First-principles data

Q: What does evGW@r2SCAN give for Au1 C4 Cu1 Rb2 [Pmmm, no. 47] (at 1.5 GPa)?
A: The calculated E_g (direct) is 3.503 eV.

Q: What does RS-DDH give for K1 La1 O2 [R3m, no. 160]?
A: The calculated energy gap is 6.1 eV.